r²SCAN predicts that the (111) surface plane of Mg₅Ag₂Sb₄ [I4̄2m] has an E_surf of 0.5 J/m².